At the r2SCAN+rVV10 level, tetraphosphorus octaoxide (C2/c) shows a distance to the next valence band of 0.06 eV.

At the r2SCAN level, Ti₂CO (I4₁/amd) shows a resistivity times mean free path along worst axis of 37.9 ×10⁻¹⁶ Ω m².

According to r2SCAN, MnNi₂Ir₆ (P1̄) has a states at the Fermi level per eV per atom of its element (Mn 3d) of 0.45, a states at the Fermi level per eV per atom of its element (Ni 3d) of 0.89 and a states at the Fermi level per eV per atom of its element (Ir 5d) of 0.85.

According to r2SCAN, MnNi₁₂Si₃ (P4/mmm) has a site moments (Mn) of 3.57 μB.

According to r2SCAN, TiCo₄Zn (F4̄3m) has a net magnetic moment of 0.9 μB per atom.

At the r2SCAN level, Tl₂PdF₈ (C2/m) shows a volume of 14 Å³ per atom.

According to r2SCAN, Sr₂RhAu₃Sn₄ (P4̄m2) has a states at Fermi level with spin-orbit coupling of 0.49 per eV per atom.

At the r2SCAN level, YNiAs (P-6m2) shows an interband ε2 (3 eV) of 6.0 and an interband ε2 (5 eV) of 8.6.

At the r2SCAN level, SrAgZn3 (Cmcm) shows a states at the Fermi level per eV per atom of its element (Sr 4d) of 1.01, a states at the Fermi level per eV per atom of its element (Ag 4d) of 0.043 and a states at the Fermi level per eV per atom of its element (Zn 3d) of 0.006.

According to r2SCAN, Fe₂SnSb₂ (C2/c) has an electrons per atom (filled shells, Sb 5s) of 1.7, a band centre from the Fermi level (filled shells, Sb 5s) of -9.40 eV, an electrons per atom (filled shells, Sb 5p) of 3.5 and a band centre from the Fermi level (filled shells, Sb 5p) of -3.09 eV.

At the r2SCAN level, SrNi₅Sn₂ (Immm) shows a mean Bader charge (Sr) of 1.33 e, a mean Bader charge (Ni) of -0.31 e and a mean Bader charge (Sn) of 0.11 e.

According to r2SCAN, MnRh5Pd2 (I4/mmm) has a plasma frequency of 4.47 eV, a rms Fermi velocity of 2.83 ×10⁵ m/s, a resistivity times mean free path of 7.88 ×10⁻¹⁶ Ω m², a lowest plasma frequency of 3.54 eV, a highest plasma frequency of 4.87 eV and a resistivity times mean free path along best axis of 6.92 ×10⁻¹⁶ Ω m².

According to r2SCAN shifted to the HSE06 gap, Li₂BaNpF₈ (C2) has an onset of direct absorption at 1 per μm of 4.15 eV, a calculated onset above band gap of 0.11 eV, an onset of direct absorption at 10 per μm of 7.00 eV, a direct absorption at 589 nm of 0.00 per μm and an efficiency of an ideal solar cell 0.5 μm thick by direct absorption of 0.0 %.

According to r2SCAN+rVV10, C₁₃H₁₉NO₄ (P2₁) has a formation energy of -0.3 eV per atom.

At the r2SCAN+rVV10 level, Hg₂Ga₂I₇ (P1) shows a volume of 39 Å³ per atom.

At the r2SCAN+rVV10 level, CeSnBr₆ (C2/m) shows an electron density of states mass of 36 m_e, an effective density of conduction states at 300 K of 5.5e+21 per cm³, a distance to the next conduction band of 0.11 eV, a hole mass of 1.2 m_e, a hole mass within layers of 0.86 m_e and a hole density of states mass of 2.5 m_e.

At the r2SCAN level, Zr₄InC₂S (P6̄m2) shows a reflectance (450 nm) of 41 %, a reflectance (550 nm) of 46 %, a reflectance (633 nm) of 49 % and a reflectance (650 nm) of 50 %.

According to r2SCAN+U+rVV10, Cs₂VI₅Cl (Cm) has a sizes of spin moments (with spin-orbit coupling, V) of 1.66 μB, a sizes of spin moments (with spin-orbit coupling, I) of 0.08 μB and a net spin moment (with spin-orbit coupling) of 1.43 μB per formula unit.

According to r2SCAN+rVV10, AgCd₅Cl₁₂ (C2/m) has a net magnetic moment of 0.0 μB per atom.

According to r2SCAN, Ti₄CuC₂ (Cmcm) has a formation energy of -0.6 eV per atom.

At the r2SCAN shifted to the HSE06 gap level, K₄Sc₃RuO₈ (R3̄m) shows a refractive index at 589 nm (across c) of 2.04 and a refractive index at 589 nm (along c) of 1.89.

According to r2SCAN+U shifted to the HSE06 gap, Ca2AlWO6 (P21/c) has a refractive index at 589 nm (at 48° from c) of 1.73, a refractive index at 589 nm (at 13° from a) of 1.89 and a refractive index at 589 nm (along b) of 1.92.

At the r2SCAN level, HfGa₃Al₂ (Cmmm) shows a states at Fermi level with spin-orbit coupling of 0.40 per eV per atom.

According to r2SCAN, Cu₂Cr₃SnS₈ (R3̄m) has a sizes of spin moments (with spin-orbit coupling, Cr) of 2.73 μB.